crystal  case  method  remark  result
thermal ALD of Mo on Mo(110) from MoF5, then H2O  doses: 10 Pa for 2 s then 100 Pa for 10 s, with 5 s purges  a mean-field microkinetic model on RPBE//rev-vdW-DF2 (worse than guessing on published processes)  this model missed its lab check; saturation is unsure, as dense layers rebuild the surface; no growth of Mo, with solid Mo4O11 favoured; that may be false, as this functional puts deposition too far uphill  net Mo loading per cycle at T = 400 °C 0.00 atoms/nm²
three-step thermal ALD of Mo₃Si with MoBr₄, SiH₄ and H₂ pulses, in that order, on Si-terminated Mo₃Si(110)  doses: 10 Pa for 2 s then 100 Pa for 10 s then 100 Pa for 10 s, with 5 s purges  a mean-field microkinetic model on optB88-vdW//rev-vdW-DF2 (worse than guessing on published processes)  this model missed its lab check; growth from the precursor alone may be false; some by-products' volatility is assumed; self-limited growth, off the film's composition  net Mo loading per cycle at T = 100 °C 5.4 atoms/nm²; net Si loading per cycle at T = 100 °C 11 atoms/nm²
thermal ALD of MoSi2 on Si-terminated tetragonal MoSi2(112) from MoI4, then SiH4  doses: 10 Pa for 2 s then 100 Pa for 10 s, with 5 s purges  a mean-field microkinetic model on rev-vdW-DF2 (worse than guessing on published processes)  this model missed its lab check; growth from the precursor alone may be false; saturation is unsure, as dense layers rebuild the surface; unlimited, CVD-like growth from an endless supply of gas, with solid MoI2 favoured; the amount may depend on the film's assumed reach  net Mo loading per cycle at T = 400 °C 31 atoms/nm²; net Si loading per cycle at T = 400 °C 62 atoms/nm²